Computed values

With r2SCAN meta-GGA, we obtain for PdYKO3 (space group No. 44) an enthalpy of formation of -2.08 eV per atom.
Calculations on ZrSi7C4Ge4 (space group No. 156) with DFT-LDA (remark: doubtful: it includes the strain energy of another functional's geometry) yield an enthalpy of formation of 0.13 eV per atom.
Experiment gives SiC (phase not stated) a formation enthalpy of -15 kcal/mol (298 K). With LAK, we obtain for silicon carbide (space group No. 8) (remark: doubtful: it includes the strain energy of another functional's geometry) an enthalpy of formation of 0.69 eV per atom.
With revPBE, we obtain for Ge2SbGaTe5 (space group P3m1) (remark: doubtful: it includes the strain energy of another functional's geometry) an enthalpy of formation of -0.10 eV per atom.
With DFT (PBE), we obtain for V2Sm3Se6S2 (space group No. 167) an enthalpy of formation of -1.57 eV per atom.
Calculations on AlGa2NAs2 (space group No. 8) with r2SCAN meta-GGA yield an enthalpy of formation of -0.47 eV per atom.
With DFT (PBE), we obtain for AlAuLi2N2 (space group No. 31) an enthalpy of formation of -0.41 eV per atom.
When PtS2 (P-3m1) is measured, the formation enthalpy is -110.1 kJ/mol (298 K). Calculations on platinum disulfide (space group No. 164) with MACE-MPA-0 (machine-learned potential) (remark: doubtful: it includes the strain energy of another functional's geometry) yield an enthalpy of formation of -0.29 eV per atom.
Calculations on HfMnO3 (space group No. 161) with DFT (PBE) (remark: not the ground state) yield an enthalpy of formation of -2.77 eV per atom.
Calculations on Hg3Se2Te (space group No. 156) with DFT (PBE) (remark: doubtful: it includes the strain energy of another functional's geometry) yield an enthalpy of formation of -0.20 eV per atom.
With SevenNet-l3i5 (machine-learned potential), we obtain for Ta2PbSrO6 (space group No. 225) an enthalpy of formation of -2.47 eV per atom.
With DFT (PBEsol), we obtain for HgMn2Ge (space group No. 47) (remark: doubtful: it includes the strain energy of another functional's geometry) an enthalpy of formation of 0.20 eV per atom.
Calculations on TaBiSn2O6 (space group No. 225) with SevenNet-l3i5 (machine-learned potential) yield an enthalpy of formation of -1.52 eV per atom.
With DFT (PBEsol), we obtain for Hf2CaBaO6 (space group No. 6) (remark: doubtful) an enthalpy of formation of -3.36 eV per atom.
With DFT (PBE), we obtain for ZnCa4O5 (space group No. 139) an enthalpy of formation of -2.60 eV per atom.
With SCAN, we obtain for Pb4C3Ge (space group No. 160) (remark: doubtful: it includes the strain energy of another functional's geometry) an enthalpy of formation of 1.24 eV per atom.